compound	case	method	remark	result
reaction Mo(OH)* → Mo* + OH* on Mo/N-terminated β-Mo2N(001)	-	rev-vdW-DF2	this method missed its lab check	energy barrier for the surface reaction from the adsorbed initial state 0.92 eV
elementary step HCHO* + * → HCO* + H* on tetragonal WSi2(112) with Si termination	-	r²SCAN+rVV10//rev-vdW-DF2	the same calculation in rev-vdW-DF2 missed its lab check	energy barrier for the surface reaction from the adsorbed initial state 1.21 eV; E_TS relative to the gas-phase reactant -0.89 eV
dissociation of adsorbed SiH into adsorbed H and adsorbed Si on the Si-terminated NbSi2(10-12) surface	-	rev-vdW-DF2	this method missed its lab check	energy barrier for the surface reaction from the adsorbed initial state 0.75 eV
AlClF_ads → AlCl_ads + F_ads on aluminum-terminated RuAl(100)	-	RPBE//rev-vdW-DF2	-	energy barrier for the surface reaction from the adsorbed initial state 0.56 eV
reaction Mo(acac)* → Mo* + acac* on Mo(110)	acac: acetylacetonate	r²SCAN+rVV10//rev-vdW-DF2	the same calculation in rev-vdW-DF2 missed its lab check; the barrier may be far too high, as the path may not begin at the reactant's lowest pose	energy barrier for the surface reaction from the adsorbed initial state 0.56 eV
CH3Cl* decomposition to CH3* + Cl* on the Si termination of C49-TiSi2(021) in the a < c < b cell setting	-	RPBE//rev-vdW-DF2	-	energy barrier for the surface reaction from the adsorbed initial state 0.68 eV; E_TS relative to the gas-phase reactant 0.75 eV
reaction Co(Me-amd)* → Co* + Me-amd* on Co/Si-terminated CoSi(100)	Me-amd: N,N'-dimethylacetamidinate	RPBE//rev-vdW-DF2	-	energy barrier for the surface reaction from the adsorbed initial state 0.56 eV
dissociation of adsorbed HCOO into adsorbed CO2 and H on Ru(0001)	-	r²SCAN+rVV10//rev-vdW-DF2	the same calculation in rev-vdW-DF2 missed its lab check	energy barrier for the surface reaction from the adsorbed initial state 0.65 eV
CH2C(O)CHCO* → CH2C(CH)O* + CO* on Rh(111)	-	rev-vdW-DF2	this method missed its lab check	energy barrier for the surface reaction from the adsorbed initial state 0.82 eV
reaction Ta(N(CH3)2)2* → Ta(CH3NCH2)(N(CH3)2)* + H* on Al-terminated Al3Ta(110)	-	r²SCAN+rVV10//rev-vdW-DF2	the same calculation in rev-vdW-DF2 missed its lab check; the barrier may be too low, as DFT didn't follow the whole path	energy barrier for the surface reaction from the adsorbed initial state 0.25 eV
reaction AlCpI* → Al(Cp)* + I* on Al/Sc-terminated Al3Sc(111)	-	optB88-vdW//rev-vdW-DF2	the same calculation in rev-vdW-DF2 missed its lab check	energy barrier for the surface reaction from the adsorbed initial state 0.02 eV
dissociation of adsorbed CCHCHCHC into adsorbed CCHCCHC and H on Co(0001)	-	optB88-vdW//rev-vdW-DF2	the same calculation in rev-vdW-DF2 missed its lab check	energy barrier for the surface reaction from the adsorbed initial state 1.20 eV